Within HSE06, the (100) surface of LaRu2GeN (Cmcm, no. 63) (5.9 Å film) is found to have a theoretical bandgap of 0.0 eV. The (0001) surface of Sc4Pd2Al (R-3m) (22.0 Å film) was studied in r2SCAN, where its theoretical bandgap equals 0.0 eV. TiSnPt2Se8 (Cm, no. 8) was studied in HSE06+D3, where its mean spacing of neighbouring layers equals 6.139 Å. Within r2SCAN, Pb4CdSeSTe3 (Cm) is found to have a mean separation ⟨d⟩ between selenium and its 5 closest neighbors of 3.062 Å and a mean separation ⟨d⟩ between sulfur and its 5 closest neighbors of 2.966 Å. The (11-20) surface of Ru3Rh3Co (R3m, no. 160) (6.6 Å film) was studied in r2SCAN, where its surface energy σ equals 2.7 J/m2. Within LDA, a neutral oxygen vacancy (V_O) (next to 3 Y) in BaY2O4 (Cmcm, no. 63) (28-atom cell) (remark: doubtful) is found to have a net spin magnetisation per cell of 0.166 Bohr magnetons and a maximum local spin moment of 0.037 Bohr magnetons. Cadmium-site indium (In_Cd) in Na6CdGe2 (C2/m, no. 12) (1 in 4) was studied in r2SCAN+SOC, where its near-Fermi-level density of states (DOS, window half-width ≈ 0.4 eV) equals 0.193 states/eV per atom. Within rVV10, phosphorus-site lead (Pb_P) (next to 3 P) in P2Se (P21/m, no. 11) (1 in 16) is found to have a theoretical energy gap between occupied and unoccupied states of 0.000 eV. Within optB88-vdW, a neutral molybdenum vacancy (Vac_Mo) (site 2 of 2) in Mo3VTe8 (Imm2, no. 44) (24-atom cell, from the pure elements) (remark: doubtful: it includes the strain energy of another functional's geometry) is found to have an E_form of 1.9 eV. Mg2Pt3Si (R-3m, no. 166) was studied in PBEsol (remark: doubtful: the average over energy may be far from the value at the Fermi level itself, and can even change the other way), where its near-Fermi-level density of states (DOS, window half-width ≈ 0.4 eV) equals 0.262 states/eV per atom. Within rVV10, In4PbGe3Te4 (Pm, no. 6) is found to have an InGeTe–InPbTe mixing energy (R-3m endmembers as reference) of -0.717 meV/atom. A neutral Au-on-Nb antisite in NbAu2 (I4/mmm) (27-atom cell) was studied in r2SCAN, where its near-Fermi-level density of states (DOS, window half-width ≈ 0.4 eV) equals 0.638 states/eV per atom. Within r2SCAN+D3(BJ), a neutral antimony vacancy (V_Sb) (4-fold site) in K2NaInSb2 (Cmce, no. 64) (24-atom cell, from the pure elements) (remark: doubtful: it includes the strain energy of another functional's geometry) is found to have an E_form of 2.3 eV. Within MEAM (force field), CoCu (R-3m, no. 166) is found to have an average volume per atom of 11 Å³/atom. Within OFR2, Au2CuSn3 (Cmcm) (remark: doubtful: it includes the strain energy of another functional's geometry) is found to have an E_f of -0.1 eV/atom. Within LDA, cadmium-site gold (Au_Cd) in CdZnSi2P4 (I-4, no. 82) (1 in 5) (remark: doubtful: it includes the strain energy of another functional's geometry) is found to have a ΔE_sub of 1.0 eV. Au substituting for Ni (next to 4 Cu, 1 Sb and 3 Sn) in Ni6Cu3Sn2Sb (P-3m1) (1 in 24) was studied in PBEsol, where its near-Fermi-level density of states (DOS, window half-width ≈ 0.4 eV) equals 0.533 states/eV per atom. Within PBEsol, the (100) surface of In6GaSn2 (C2/m, no. 12) (6.2 Å film) is found to have a surface energy σ of 0.5 J/m2. Zr substituting for Sc in ScFe2CP (Cmcm) (1 in 6) was studied in MACE-MPA-0 (machine-learned potential), where its ΔE_sub equals 0.1 eV. Within r2SCAN, a neutral Nb vacancy in NbW4Mo5 (P4/mmm) (40-atom cell) is found to have a near-Fermi-level density of states (DOS, window half-width ≈ 0.4 eV) of 0.588 states/eV per atom. The (100) surface of Ba5RhAu2 (Pbam) (9.0 Å film) was studied in r2SCAN+SOC, where its WF equals 2.3 eV. A neutral oxygen vacancy (V_O) (site 3 of 3) in BaCrSeO6 (C2, no. 5) (27-atom cell, from the pure elements) was studied in PBEsol, where its E_form equals 0.9 eV. Within PET-OMat-S (machine-learned potential), Ni3Au2CuSn6 (P-3m1) is found to have a frequency of the lowest Γ-point optical mode (negative values denote imaginary frequencies) of 42.69 cm-1. Within optB88-vdW, CaAsP (Pm, no. 6) is found to have a theoretical bandgap of 0.0 eV. Within rev-vdW-DF2, CaAgTeI (C2/m, no. 12) is found to have an average volume per atom of 32 Å³/atom. Within rev-vdW-DF2, a neutral iron-on-tin antisite defect (Fe_Sn) in TaMnFeSn (F-43m, no. 216) (32-atom cell) is found to have a theoretical energy gap between occupied and unoccupied states of 0.000 eV. Within PBEsol, the (010) surface of LiNd2O3H (Immm, no. 71) (7.3 Å film) is found to have a WF of 3.0 eV. Zirconium-site hafnium (Hf_Zr) in ZrMoAl6 (P4/mmm, no. 123) (1 in 4) was studied in r2SCAN-L, where its near-Fermi-level density of states (DOS, window half-width ≈ 0.4 eV) equals 0.366 states/eV per atom. Within MS0, silicon-site antimony (Sb_Si) (9-fold site) in La5Si3O (Fmmm, no. 69) (1 in 12) (remark: doubtful: it includes the strain energy of another functional's geometry) is found to have a ΔE_sub of -1.0 eV. Germanium-site bismuth (Bi_Ge) (site 1 of 3) in Ba2MgAu3Ge4 (P-4m2, no. 115) (1 in 16) was studied in SOGGA, where its near-Fermi-level density of states (DOS, window half-width ≈ 0.4 eV) equals 0.376 states/eV per atom. Within BLYP, a neutral O interstitial in Y2CN2O2 (P63/mmc) (42-atom cell) is found to have a theoretical largest gap near EF of 3.143 eV and a theoretical energy gap between occupied and unoccupied states of 3.143 eV. Within MACE-MPA-0 (machine-learned potential), HfNb2MoC4 (C2/m, no. 12) is found to have a G_VRH of 181.3 GPa, an E_Hill of 458.9 GPa, a Hill-averaged Poisson ratio of 0.265, a longitudinal wave velocity of the polycrystalline aggregate of 7.843 km/s, a transverse wave speed cT in a polycrystalline solid of 4.433 km/s and a Debye characteristic temperature from elastic data of 651.5 K.